Calculated properties

[DD-PBE0 on HSE06 geometries] θ-Al2O3 (space group C2/m), Si on Al's site next to interstitial H, charge +1, spin 1/2, on the Al site with 4 O at a mean 1.77 Å, about C1 symmetry, nucleus: Si with 4 O at 1.66 to 1.70 Å, part of the defect, 1.92 Å from the atom with the most spin (remark: this charge is never the stable one; the isotropic part lacks core polarization): isotropic part of the ²⁹Si hyperfine tensor = -19.8 MHz, A_dip(²⁹Si) (A∥ = A_iso + 2A_dip) = -10.3 MHz
[PBEsol on HSE06 geometries] zinc-blende Si0.5Ge0.5, Cr incorporated on the Si sublattice, an ordered alloy, charge -1, spin 3/2, about C3v symmetry, nucleus: Si with 4 Ge at 2.37 to 2.40 Å, 4.07 Å from the atom with the most spin, mean of 3 alike (remark: may be spin-contaminated; the isotropic part lacks core polarization): isotropic part of the ²⁹Si hyperfine tensor = -9.41 MHz, A_dip(²⁹Si) (A∥ = A_iso + 2A_dip) = -0.38 MHz
[r²SCAN on HSE06 geometries] Si2N2O (space group Cmc21), Co on Si's site, charge -2, spin 3/2, about C1 symmetry, nucleus: Si with 1 O at 1.64 Å and 3 N at 1.65 to 1.75 Å, 3.16 Å from the atom with the most spin (remark: the isotropic part lacks core polarization): isotropic part of the ²⁹Si hyperfine tensor = -0.82 MHz, A_dip(²⁹Si) (A∥ = A_iso + 2A_dip) = -0.35 MHz
[HSE06 hybrid DFT] diamond cubic Si (space group Fd-3m), Au on Si's site next to interstitial vanadium (V, which isn't a vacancy), charge +1, spin 1/2, about C2v symmetry, nucleus: Si with 4 Si at 2.34 to 2.36 Å, 4.81 Å from the atom with the most spin, mean of 2 alike (remark: the ground state is unsure; may be spin-contaminated; the isotropic part lacks core polarization): isotropic part of the ²⁹Si hyperfine tensor = -24.9 MHz, A_dip(²⁹Si) (A∥ = A_iso + 2A_dip) = -2.09 MHz
[r²SCAN on HSE06 geometries] 4H-SiC (space group #186), O incorporated on the C sublattice complexed with Al incorporated on the Si sublattice, 4H polytype, charge 0, spin 1/2, on the hexagonal site of C and the quasi-cubic site of Si, about C1 symmetry, nucleus: Si with 3 C at 1.85 to 1.86 Å, with the most spin (remark: the isotropic part lacks core polarization): isotropic part of the ²⁹Si hyperfine tensor = -409 MHz, A_dip(²⁹Si) (A∥ = A_iso + 2A_dip) = -64.7 MHz
[DD-PBE0 on HSE06 geometries] beta-Si3N4 (space group P63/m), Se on N's site, charge -2, spin 1/2, on the N site with 3 Si at a mean 1.74 Å, about C1 symmetry, nucleus: Si with 4 N at 1.69 to 1.75 Å, 5.53 Å from the atom with the most spin (remark: this charge is never the stable one; the isotropic part lacks core polarization): isotropic part of the ²⁹Si hyperfine tensor = -19.3 MHz, A_dip(²⁹Si) (A∥ = A_iso + 2A_dip) = -1.01 MHz
[r²SCAN on HSE06 geometries] zircon-type HfSiO4, Y incorporated on the Hf sublattice complexed with F incorporated on the O sublattice, charge -1, spin 1/2, about Cs symmetry, nucleus: Si with 3 O at 1.63 to 1.64 Å and 1 F at 1.95 Å, with the most spin (remark: this charge is never the stable one; the isotropic part lacks core polarization): isotropic part of the ²⁹Si hyperfine tensor = -631 MHz, A_dip(²⁹Si) (A∥ = A_iso + 2A_dip) = -39.3 MHz
[r²SCAN on HSE06 geometries] ordered Hf0.5Zr0.5O2 (space group #7), Si incorporated on the Hf sublattice complexed with La incorporated on the Zr sublattice, polar orthorhombic phase, Hf and Zr in alternate (001) planes, charge 0, spin 1/2, about C1 symmetry, nucleus: Si with 4 O at 1.66 to 1.70 Å, part of the defect, 2.81 Å from the atom with the most spin (remark: a lower, rearranged state exists; the isotropic part lacks core polarization): isotropic part of the ²⁹Si hyperfine tensor = 2.11 MHz, A_dip(²⁹Si) (A∥ = A_iso + 2A_dip) = -0.40 MHz
[PBEsol on HSE06 geometries] quartz (SiO2) (space group #154), Ga incorporated on the Si sublattice complexed with As incorporated on the Si sublattice, charge +1, spin 1/2, about C1 symmetry, nucleus: Si with 4 O at 1.60 to 1.63 Å, 3.85 Å from the atom with the most spin (remark: HSE06, which gave the structure, may spread the hole too far; the isotropic part lacks core polarization): isotropic part of the ²⁹Si hyperfine tensor = 4.26 MHz, A_dip(²⁹Si) (A∥ = A_iso + 2A_dip) = -0.35 MHz
[PBEsol on HSE06 geometries] ZrSiO4 (space group I41/amd), N on O's site, charge +2, spin 1/2, about C1 symmetry, nucleus: Si with 3 O at 1.59 to 1.60 Å and 1 N at 1.83 Å, 1.83 Å from the atom with the most spin (remark: a lower, rearranged state exists; the isotropic part lacks core polarization): isotropic part of the ²⁹Si hyperfine tensor = 19.4 MHz, A_dip(²⁹Si) (A∥ = A_iso + 2A_dip) = 0.14 MHz